* orthorhombic CrFe14Zn (Cmmm): DFT-r2SCAN shortest Fe–Fe bond length 2.46 Å, Cr–Fe nearest-neighbor distance 2.49 Å, Fe–Zn nearest-neighbor distance 2.49 Å
* orthorhombic Nb2Ru3Pt3 (Pmmm): DFT-r2SCAN (remark: metallic, and in good metals electrons carry most of the heat) ratio of bulk modulus to shear modulus 1.69, longitudinal wave velocity 5.89 km/s, shear-wave speed cs 3.39 km/s, vm 3.76 km/s, TD 455 K, glass limit of κ_lat 1.2 W m-1 K-1
* marokite (CaMn2O4): DFT-HSE06 calculated bandgap energy 3.65 eV
* tetragonal Cs2CuHgBr6 (I4/mmm): r2SCAN+rVV10 shifted to the HSE06 gap ordinary index no at 589 nm (E ⊥ c) 2.20, nc(589 nm) 2.27
* Li7Ti5O12 (P1): r2SCAN+U electron band mass 5.00 m₀
* Sr5Fe3F19 (Cc): r2SCAN+U shifted to the HSE06 gap direct-transition absorption onset at α = 1 × 10⁴ cm⁻¹ 5.43 eV, calculated absorption onset relative to the band gap 0.55 eV, direct-transition absorption onset at α = 10 × 10⁴ cm⁻¹ 6.46 eV, 589 nm absorption coefficient due to k-conserving transitions 0.00 per μm, ideal PCE at 0.5 μm absorber thickness (direct transitions only) 0.0 %
* monoclinic BaPtP (P2_1/c): r2SCAN+rVV10 volume 24.8 Å^3/atom
* Cs3Y3NpSe8 (R-3m): r2SCAN+rVV10 energy above the convex hull 1 meV per atom, cohesive energy of the solid 4.76 eV atom⁻¹, mass density 5.01 g/cc, ΔEf with SOC -1.962 eV atom⁻¹
* monoclinic C16H15N3O (P2_1): r2SCAN+rVV10 C 2p PDOS per atom integrated over occupied states 2.8, VBM-referenced center of mass of the occupied C 2p partial DOS -4.53 eV, H 1s PDOS per atom integrated over occupied states 0.7, VBM-referenced center of mass of the occupied H 1s partial DOS -5.22 eV, O 2p PDOS per atom integrated over occupied states 4.6, VBM-referenced center of mass of the occupied O 2p partial DOS -3.04 eV
* cubic ZnMnCr4S8 (F-43m): r2SCAN shifted to the HSE06 gap refractive index extrapolated to infinite wavelength 2.78, optical dielectric constant 7.70, refractive index n (λ = 589 nm) 3.09, direct-transition absorption onset at α = 1 × 10⁴ cm⁻¹ 2.40 eV, calculated absorption onset relative to the band gap 0.55 eV, direct-transition absorption onset at α = 10 × 10⁴ cm⁻¹ 2.75 eV
* orthorhombic RbGdMgSe3 (Cmcm), Mössbauer hyperfine parameters of 155Gd: r2SCAN+rVV10 Gd isomer shift relative to the SmPd3 source 0.51 mm/s, Gd quadrupole coupling constant 3.86 mm/s, Vzz(Gd) 8.77 ×10²¹ V/m², electric field gradient asymmetry η at the gadolinium nucleus 0.44
* monoclinic K2Cd2TeSe2 (C2/m): r2SCAN+rVV10 calculated lowest direct bandgap including spin-orbit interaction 0.67 eV
* orthorhombic Ba3Pt2Zn9 (Immm): DFT-r2SCAN Fermi-level DOS including spin-orbit effects 0.51 per eV per atom
* trigonal BiTeAt (P3m1): r2SCAN+rVV10 shifted to the HSE06 gap refractive index extrapolated to infinite wavelength 3.64, optical dielectric constant 13.2, refractive index n (λ = 589 nm) 5.13, Δn(λ → ∞) 0.186, birefringence at 589 nm 0.987, direct-transition absorption onset at α = 1 × 10⁴ cm⁻¹ 1.54 eV
* orthorhombic KLa2CuS4 (Cmcm): r2SCAN+rVV10 C11 101 GPa, C12 33.3 GPa, C13 25.5 GPa, C22 70.0 GPa, C23 40.1 GPa, C33 89.4 GPa
* tetragonal Sr2YPd4Ge3 (P-4m2): DFT-r2SCAN bulk elastic modulus 85 GPa
* orthorhombic CaAu10Bi (Pmmm): DFT-r2SCAN volume 20.7 Å^3/atom
* monoclinic CoPdSe4 (P2/m): r2SCAN+rVV10 net magnetization 0.00 μB per atom
* rhombohedral SrCo2Si (R-3m): DFT-r2SCAN average Bader charge of Sr 1.34 e, average Bader charge of Co -0.41 e, average Bader charge of Si -0.52 e
* monoclinic Ba7IrAu3 (Cm): DFT-r2SCAN average Bader charge of Ba 0.97 e, average Bader charge of Ir -2.09 e, average Bader charge of Au -1.56 e
* ZrP2S6 (P42/m): r2SCAN shifted to the HSE06 gap refractive index extrapolated to infinite wavelength 2.44, optical dielectric constant 5.98, refractive index n (λ = 589 nm) 2.64, Δn(λ → ∞) 0.210, birefringence at 589 nm 0.243, direct-transition absorption onset at α = 1 × 10⁴ cm⁻¹ 2.85 eV
* monoclinic CuGaW2O8 (C2/c): r2SCAN + SOC spin splitting of the valence band 0.00 meV, k-linear spin-splitting coefficient of the valence band 0.00 eV Å, spin-orbit-induced spin splitting in the conduction band 0.00 meV, coefficient α of the linear-in-k spin splitting in the conduction band 0.00 eV Å
* hexagonal ScCr6P4 (P-6m2): DFT-r2SCAN volume 13.8 Å^3/atom
* CuIn2F8 (C2/m): DFT-r2SCAN density-of-states mass of conduction electrons 5.8 m₀, NC (300 K) 3.5e+20 cm^-3, energy separation to the next conduction band of the same spin 1.11 eV, hole effective mass mh* 4.2 m₀, density of states effective mass of holes 6.8 m₀, valence band effective density of states Nv at 300 K 4.4e+20 cm^-3
* rhombohedral Tl2NpW3O12 (R-3m): DFT-r2SCAN mh* (ab plane) 15 m₀, mh* (∥ c) 3.1 m₀
* orthorhombic Ni5Ge (Cmme): DFT-r2SCAN largest on-site spin moment (sphere-integrated) 0.62 μB
* orthorhombic La3AuO (Pnma): r2SCAN+rVV10 Fermi-level DOS including spin-orbit effects 0.59 per eV per atom
* trigonal SrBiInCl6 (P-31c): r2SCAN+rVV10 average Bader charge of Sr 1.63 e, average Bader charge of Bi 1.75 e, average Bader charge of In 0.85 e, average Bader charge of Cl -0.71 e
* monoclinic RbPaOBr4 (C2/m): r2SCAN+rVV10 ΔHf -2.22 eV atom⁻¹
* tetragonal ZrCoPt2 (P4/mmm): DFT-r2SCAN ωp 2.98 eV, rms Fermi velocity ⟨v_F²⟩^(1/2) 4.37 ×10⁵ m/s, product of electrical resistivity ρ and carrier mean free path λ 32.1 ×10⁻¹⁶ Ω m², minimum unscreened plasma frequency 2.49 eV, ħω_p (max) 3.19 eV, product of bulk resistivity and mean free path (ρ0λ) along the optimal axis 26.1 ×10⁻¹⁶ Ω m²
* Ti5Al2C2N (R-3m): DFT-r2SCAN 3d-projected local density of states at the Fermi level per eV per titanium atom 0.69, 3p-projected local density of states at the Fermi level per eV per aluminum atom 0.15, 2p-projected local density of states at the Fermi level per eV per carbon atom 0.032, 2p-projected local density of states at the Fermi level per eV per nitrogen atom 0.026
* tetragonal Sc4Ir5In (P4/mmm): DFT-r2SCAN width of the hyperbolic region 0.00 eV, mean imaginary part of the interband dielectric function from 800 to 2500 nm 59